DFT results

Q: What does PBEsol give for a 2D sheet of Zr$_3$ClF$_5$ (remark: doubtful: the cell and its end members may not have kept one structure)?
A: The alloy formation energy referenced to the corresponding ZrCl$_2$ and ZrF$_2$ sheets is -3.034 meV per atom.